Calculated properties

| Crystal | Case | Method | Remark | N(E_F) [states/(eV atom)] | Energy above the P6222 crystal [eV/atom] |
|---|---|---|---|---|---|
| VSi₂ in the amorphous state | MQ structure, ferromagnetic initial magnetization | LDA on PBEsol geometries | not fully relaxed; a learned potential made the glass | 0.60 | 0.381 |